Simulation summary

Q: What does PBE0-D3(BJ)//ωB97X-D3(BJ) give for the gas-phase ion-pair formation e⁻ + Htfac → CF3C(OH)CHC(O)CH2⁺ (rearranged) + H⁻ + e⁻ (parent molecule: trifluoroacetylacetone (enol)) (remark: not checked against measurements)?
A: The 0 K thermochemical limit for the reaction is 11.57 eV.

Task: estimate the PBEsol + transition-state theory with r²SCAN vibrations result for AuAl in #11 (at stoichiometry, unit cell with monoclinic angle β = 92°) (remark: the same calculation in r2SCAN missed its lab check on diffusion in compounds; a lower path may exist).
Answer: Arrhenius activation energy at 300 °C of the net-transport (not tracer) diffusivity of Al (across (100)) 1.87 eV, log10 of the net-transport (not tracer) diffusivity of Al in cm²/s at 100 °C (across (100)) -26.0, log10 of the net-transport (not tracer) diffusivity of Al in cm²/s at 300 °C (across (100)) -17.1 and log10 of the net-transport (not tracer) diffusivity of Al in cm²/s at 400 °C (across (100)) -14.7

Task: estimate the r2SCAN result for gadolinium-doped wurtzite Al0.83Sc0.17N (16.7% of cation sites) (0 GPa, one Al32Sc8Gd8N48 quasirandom supercell, lowest of the unconstrained ferroelectric switching paths found, 48 formula units) (remark: not checked against measurements).
Answer: ferroelectric switching energy barrier 41.0 meV per formula unit

Task: estimate the r²SCAN+rVV10 result for methoxo(methyl)bis(methylcyclopentadienyl)hafnium adsorbed on a full inhibitor layer of acetylacetone (enol) (bound by Hacac → C5H7O2* + ½ H2; 2.7 per nm²), less one molecule per cell, on bare tungsten(110) (A = 1.48 nm² per cell).
Answer: d(C_ads–W_surf), shortest 2.17 Å, height of the precursor's Hf relative to the undisturbed layer's topmost non-H atom 1.1 Å and q_Bader of the adsorbed molecule -0.94 e

Q: What does harmonic transition-state theory on r²SCAN+rVV10//rev-vdW-DF2 give for Ni(CO)3(a) → Ni(CO)2(a) + CO(a), NiAl(110), Al/Ni termination (remark: the same calculation in rev-vdW-DF2 missed its lab check on barriers)?
A: The log10 k_fwd (s⁻¹) at 200 °C is 9.7, the log10 k_fwd (s⁻¹) at 300 °C is 10.2, the log10 k_fwd (s⁻¹) at 400 °C is 10.6 and the log10 of the reverse rate coefficient in s⁻¹ per surface site at 300 °C, for unit coverages of the reacting species is 9.7.

Q: What does RPBE ΔSCF on r²SCAN+rVV10 geometries give for a Hf atom (bonded to 4 I, and to 2 Si and 2 Ti of the surface) of intact adsorbed HfI4 on bare C54-TiSi2(001) (coverage 0.64 per nm²) (remark: not checked against measurements; the thin slab distorts; the surface is metastable, as it has a lower form; less sure for a transition metal in a compound)?
A: The E_B(Hf 4f7/2) + Φ(adsorbate-free surface) − E_B(Hf 4f7/2 of Hf bonded to 4 I in gas-phase HfI4) is -4.19 eV.

Q: What does ωB97M-V/SMD//B3LYP-D4 with no outer waters give for the aqueous equilibrium [TaO(OH)4(H2O)]⁻ + C6H6O2 ⇌ [TaO(C6H4O2)(OH)2(H2O)]⁻ + 2 H2O (ligand, in any protonation state: catecholate) (remark: not checked against measurements, and ωB97M-V/SMD's mean absolute error on binding constants is 8.1 log units)?
A: The base-10 logarithm of the equilibrium constant at 25 °C is 9.0 and the standard Gibbs free energy of reaction at 25 °C is -51.3 kJ/mol.

Task: estimate the r²SCAN+rVV10 result for monoclinic (P21/c) Hf0.5Zr0.5O2 with Sm on 6.25% of the cation sites and compensating vacancies on 1.56% of the O sites (stress-free, one quasi-random Hf15Zr15Sm2O63 cell) (remark: not checked against measurements).
Answer: smallest pseudocubic lattice constant 5.159 Å, b_pc (a_pc ≤ b_pc ≤ c_pc) 5.214 Å and longest cell edge in the pseudocubic setting 5.321 Å

Task: estimate the RPBE on r²SCAN+rVV10 geometries result for Mo adatom on freestanding pristine 1H-WSe2 monolayer, biaxially stretched by 4% (remark: the same calculation in r2SCAN+rVV10 missed its lab check; may not be converged).
Answer: penetration transition-state energy vs. free atom -0.07 eV

Q: What does LC-ωPBE-D3(BJ)/SMD//B3LYP-D4 give for the aqueous cleavage of the Si-Ge bond of SiH3-GeH3 (a cluster model of SiGe) by OH⁻ (3 further explicit waters, etchant at 1 mol/L, associative path) (remark: this method missed its lab check; the change with temperature is unreliable; ωB97M-V's barriers for Ge and SiGe are far above those from measured etch rates)?
A: The log10 of the Eyring rate constant per bond (s⁻¹) at 80 °C and 1 M etchant is 2.7.

Task: estimate the HSE06 on r²SCAN geometries result for an O atom (bonded to 2 Ga and 2 Zn; 3.21 Å from the defect) at an O vacancy (charge +2; the missing O was bonded to 2 Ga and 2 Zn; nearest metals Ga at 2.1 Å, Zn at 2.4 Å, Zn at 2.8 Å, Ga at 3.0 Å and Zn at 3.4 Å) in amorphous Ga-Zn-O with Ga:Zn = 1:2 (remark: such values missed their lab check; a learned potential made the glass; includes a lasting rearrangement of the glass).
Answer: ¹⁷O quadrupole coupling constant (C_Q) -4.43 MHz

Q: What does r²SCAN ΔSCF on r²SCAN+rVV10 geometries give for a surface O atom (bonded to Si, and to Ga of the adsorbate; 0.3 Å below the adsorbate-free surface's top heavy atom) beside the adsorbed product of the step O-GaMe2* + H2O → O-GaMe(OH)* + CH4 (earlier: GaMe3 binds at O-H and loses Me as CH4) on hydroxylated α-cristobalite SiO2(101) (single silanols, 4.9 OH/nm²) (surface concentration Γ = 0.61 nm⁻²) (remark: its lab check passed, but had no case like this; the product may have lower forms)?
A: The O 1s binding energy (referenced to the vacuum level of the adsorbate-free surface, calibrated to one measured line) is 536.70 eV, the O 1s BE shift from the substrate signal is -1.27 eV, the initial-state contribution to the O 1s core-level shift relative to the substrate peak is -0.94 eV and the final-state (screening) contribution to the O 1s binding energy shift from the substrate line is -0.33 eV.

Task: estimate the PBE0-D3(BJ)//ωB97X-D3(BJ) result for gaseous HfH(NMe2) (name: (dimethylamido)hydridohafnium) (remark: not checked against measurements; the spin-orbit correction may lower a closed shell slightly too much).
Answer: vertical ionisation energy (VIE) 6.42 eV, adiabatic ionization energy (AIE) 6.17 eV, E(neutral) − E(anion) with both at the neutral equilibrium geometry 0.17 eV and adiabatic EA 0.24 eV

Q: What does B3LYP-D4/C-PCM with no outer waters give for [ZnCl2(H2O)2] dissolved in water (tetrahedral, S = 0)?
A: The internuclear distance between the most positively charged H and the O bonded to it is 0.973 Å, the zero point energy E_ZP is 134.1 kJ/mol and the number of atoms coordinated to Zn is 4.

Q: What does r2SCAN give for a Zn atom (bonded to 4 O; 3.87 Å from the defect) at an O vacancy holding one H (charge -1; as H on metal; the missing O was bonded to 2 Ga and 1 Zn; nearest metals Zn at 1.7 Å, Ga at 1.8 Å, Ga at 2.6 Å, Zn at 2.9 Å and In at 3.2 Å) in amorphous phase of In-Ga-Zn-O with 2:1:2 cation stoichiometry (remark: such values missed their lab check; a learned potential made the glass; it may ionize in a larger cell; metals trap two of the electrons, and in HSE06 such forms are almost never as stable as charge +1; includes a lasting rearrangement of the glass)?
A: The nuclear quadrupole coupling constant C_Q of ⁶⁷Zn is 15.1 MHz and the EFG asymmetry parameter η is 0.54.

Task: estimate the HSE06 ΔSCF on r²SCAN geometries result for an In atom (neighbours O at 2.10, 2.12, 2.13, 2.31 and 2.41 Å; H at 1.82 Å; nearest metal Zn at 3.11 Å; 1.82 Å from the defect) at interstitial H (charge -1; as H on metal; nearest metals In at 1.8 Å, In at 2.0 Å, In at 2.9 Å, In at 2.9 Å and In at 3.0 Å) in amorphous In-Zn-O with In:Zn = 1:1 (remark: not checked against measurements; a learned potential made the glass; usually not the lowest form at this charge; without the cell's charged background, about 0.2 eV higher per unit of positive charge).
Answer: In 3d core-level binding energy shift relative to the In average in the defect-free film -0.46 eV

Q: What does harmonic transition-state theory on rev-vdW-DF2 give for the reaction cyclo[CH2CH2CH2CHCH]* → cyclo[CH2CH2CHCHCH]* + H* on Mo(321) (remark: this method missed its lab check on barriers)?
A: The log10 k_fwd (s⁻¹) at 200 °C is 11.5, the log10 k_fwd (s⁻¹) at 300 °C is 11.6, the log10 k_fwd (s⁻¹) at 400 °C is 11.7, the log10 of the reverse rate coefficient in s⁻¹ per surface site at 300 °C, for unit coverages of the reacting species is 5.2 and the log10 γ at 300 °C, γ = reaction probability per gas-surface collision is 0.0.

Q: What does transition-state theory on rev-vdW-DF2//r²SCAN+rVV10 give for the reaction Hf(NMe2)4 → C8H23HfN4* + H* (by C-H scission; Hf(NMe2)4 = tetrakis(dimethylamido)hafnium) at a full inhibitor layer of benzotriazole (bound by benzotriazole → C6H4N3* + ½ H2; 4.7 per nm²) on bare copper(111) (cell footprint 1.48 nm², gas pressure set to 10 Pa) (remark: not checked against measurements; a surface atom is drawn up, over an unknown barrier; from a constrained structure, not a true saddle; the final products' energy is unknown; with estimated vibrations)?
A: The log₁₀ of the net reaction rate per surface site (s⁻¹) at 150 °C, side reactions ignored is -43.2, the log₁₀ of the net reaction rate per surface site (s⁻¹) at 250 °C, side reactions ignored is -36.0 and the log₁₀ of the net reaction rate per surface site (s⁻¹) at 350 °C, side reactions ignored is -31.0.

Task: estimate the HSE06-D3(BJ)//r²SCAN+rVV10 result for the reaction NH3(g) → NH2* + H* (dissociative adsorption; NH2 goes to the Al atom and H to the N atom) at two bonded surface atoms (bare Al and bare N) on clean (11-20)-oriented AlN surface (A = 1.07 nm² per surface cell) (remark: not checked against measurements).
Answer: E_ads of the unreacted molecule (negative = bound) -2.01 eV and reaction energy relative to the separated reactants -1.62 eV

Task: estimate the r2SCAN result for polar orthorhombic (Pca21) Hf0.5Zr0.5O2 with Ti on 6.25% of the cation sites ((111) film at -3% biaxial strain, one quasi-random Hf15Zr15Ti2O64 cell, lowest unconstrained path found for polarization reversal in 32 formula units) (remark: not checked against measurements; the path passes a structure below both polar states).
Answer: ferroelectric switching energy barrier 17.7 meV per formula unit

Task: estimate the rev-vdW-DF2//r²SCAN+rVV10 result for atomic chlorine on the bare Cu2O(111) surface (at an adsorbate coverage of 0.81 per square nanometre) (remark: not checked against measurements; a self-trapped state could be lower; the gap nearly closes, so it's sensitive to the cell and method; distant slab atoms move, so it may depend on the cell's size; the surface is metastable, as it has a lower form).
Answer: ΔE_ads (negative means binding) -3.31 eV and adsorption energy relative to ½ Cl2 -1.89 eV

Q: What does ωB97M-V/SMD//B3LYP-D4 with 12 explicit outer waters and a learned potential's vibrations give for the aqueous conversion of [Cr(OH)(H2O)4]⁺ (square pyramidal, quintet) to [Cr(OH)(H2O)5]⁺ (octahedral, quintet) (mass-balanced with liquid-phase water) (remark: not checked against measurements; unsure by about 10 kJ/mol)?
A: The standard Gibbs free energy change at 25 °C is 3.0 kJ/mol.

Task: estimate the r²SCAN+rVV10 result for the short-circuited NiSi2(111)/wz-ZnO(0001)/NiSi2(111) heterostructure with each electrode terminated by its Si plane (8 cation planes thick, fluorite-type NiSi2 strained to fit the film, abrupt single-domain model, planes counted from the interface that the polarization points away from) (remark: not checked against measurements).
Answer: PDOS of cation plane 1 at the Fermi level 0.0099 per eV per cation, PDOS of cation plane 2 at the Fermi level 0.0072 per eV per cation, PDOS of cation plane 3 at the Fermi level 0.0070 per eV per cation, PDOS of cation plane 4 at the Fermi level 0.0054 per eV per cation, PDOS of cation plane 5 at the Fermi level 0.0038 per eV per cation and PDOS of cation plane 6 at the Fermi level 0.0029 per eV per cation

Q: What does DD-PBE0 on r²SCAN geometries give for a single interstitial Ru atom in a-La2O3 (q = +2 e, averaged over the simulation cells) (remark: not checked against measurements; a learned potential made the glass; a lower path may be missing; a saddle is unconfirmed; may be too low, as a lower state was found)?
A: The migration barrier over 10 Å from the lowest-energy site is 5.55 eV.

Task: estimate the r²SCAN ΔSCF on r²SCAN+rVV10 geometries result for a C atom (in C5HF6O2; bonded to O and 2 C; one of 2 alike) of reacted hexafluoroacetylacetone (enol) (split into C5HF6O2 (on Hf) and H (on O)) on bare monoclinic HfO2(-111) (coverage 0.76 per nm²) (remark: not checked against measurements; other products may be lower).
Answer: initial-state part of the C 1s shift (relative to C bonded to O and 2 C in gaseous Hhfac, 1.23, 1.43 and 1.54 Å from its heavy neighbours) 0.10 eV

Task: estimate the HISS result for a Si dangling bond (backed by three Si) near the interface of nitrided SiO2 on Si(001) (1.4 Å into the Si from interface 1) (remark: one site in one model; the same calculation in HSE06 failed its lab check).
Answer: (+1/0) charge transition level above the Si VBM 0.03 eV and (0/-1) charge transition level above the Si VBM 1.16 eV

Q: What does r²SCAN+rVV10 give for MoO2Cl2 on an amorphous InGaZnO4 film surface with [OH] = 6.9 nm⁻² (molecular adsorption, coverage 0.86 nm⁻²) (remark: partly dissociated, with a bond stretched by over 18%; one small patch, and a learned potential made the glass; the surface is metastable, as it has a lower form; at best metastable, as a reacted form is lower in r2SCAN+rVV10; a bond of the surface opens)?
A: The Bader charge on the adsorbate (net, positive for electron loss) is -0.35 e and the change in vacuum level on adsorption is 0.33 eV.

Task: estimate the ωB97M-V without VV10//ωB97X-D3(BJ) result for gaseous GeF3(OH) (name: trifluoro(hydroxy)germane) (remark: not checked against measurements).
Answer: mean static electronic polarizability ⟨α⟩ 4.73 Å3

Q: What does CCSD(T)//ωB97X-D3(BJ) give for the gas-phase dissociative ionization e⁻ + SiCpH2 → SiH2 + Cp⁺ + 2 e⁻ (remark: not checked against measurements)?
A: The 0 K thermochemical limit for the reaction is 10.44 eV.

Task: estimate the harmonic transition-state theory on optB88-vdW//rev-vdW-DF2 result for the reaction Ta((CH3)3CN)* → Ta(CH3C(CH2)(CH3)N)* + H* on Si-terminated TaSi2(10-12) (remark: the same calculation in rev-vdW-DF2 missed its lab check on barriers; the barrier may be too low, as DFT didn't follow the whole path).
Answer: log10 k_fwd (s⁻¹) at 200 °C 3.7, log10 k_fwd (s⁻¹) at 300 °C 5.4, log10 k_fwd (s⁻¹) at 400 °C 6.5 and log10 of the reverse rate coefficient in s⁻¹ per surface site at 300 °C, for unit coverages of the reacting species 3.9

Q: What does r²SCAN+rVV10 give for a van der Waals stack of two oppositely oriented PtSe2 monolayers in the AbC AcB arrangement (stacking read from the bottom up, capitals denote anions, perpendicular displacement field D/ε0, positive from bottom to top, ions clamped) (remark: not checked against measurements)?
A: The clamped-ion out-of-plane polarizability per unit area over ε_0 (derivative of the potential step with respect to the field) is 10.02 Å.

Q: What does r²SCAN-D4//PBE0-D3(BJ) give for the gas-phase reaction TiCp2Cl2 + HF → TiCpFCl2 + CpH (remark: not checked against measurements; the barrier from the reactants' complex may be much higher)?
A: The one-step barrier height in enthalpy at 298 K with respect to the free reactants is 95.4 kJ/mol.